Computed values

compound & space group & system & functional & remark & largest atomic spin magnetic moment [Bohr magnetons] \\
\hline
triiron silicide (Fe$_{3}$Si) & Fm$\bar{3}$m, no. 225 & manganese replacing iron (Mn$_{\mathrm{Fe}}$) (next to 4 Fe and 4 Si), 16.7% Mn & DFT-HSE06 & - & 3.759 \\
K$_{2}$BaMnV$_{2}$O$_{8}$ & P$\bar{3}$m1, no. 164 & - & vdW-DF & - & 4.436 \\
LaMnSbO$_{6}$ & P312, no. 149 & (11$\bar{2}$0) face, 5.1 Å film & TASK & - & 2.957 \\
ErCrO$_{4}$ (erbium chromium oxide) & I4$_{1}$/a, no. 88 & - & DFT-HSE06 & - & 2.987 \\
NaNiAsO4 & R-3 & - & TM & - & 1.643 \\
europium(II) hydride (EuH$_{2}$) & Pnma, no. 62 & (001) face, 6.9 Å film & DFT-HSE06 & - & 6.713 \\
Gd$_{3}$FeAlS$_{7}$ (gadolinium iron aluminum sulfide) & P6$_{3}$, no. 173 & neutral fluorine interstitial (F$_{\mathrm{i}}$), 24-atom cell & ωB97X & - & 6.846 \\
H$_{4}$MnPO$_{5}$F & P$\bar{1}$, no. 2 & - & HLE17 & - & 4.692 \\
NiBiF$_{5}$ (nickel bismuth fluoride) & C2/c, no. 15 & - & PBEsol+U & not the ground state & 1.789 \\
cotunnite hafnia & Pnma, no. 62 & manganese replacing hafnium (Mn$_{\mathrm{Hf}}$), 1 in 8 & DFT-PBEsol & doubtful: differences from other cells or methods may come from unequal k-meshes, smearings or other settings & 2.568 \\
Ag$_{3}$CuF$_{8}$ (silver copper fluoride) & R$\bar{3}$m, no. 166 & - & DFT-r2SCAN & - & 1.085 \\
Li$_{3}$NpO$_{4}$ (lithium neptunium oxide) & Fmmm, no. 69 & - & DFT-PBEsol & - & 1.649 \\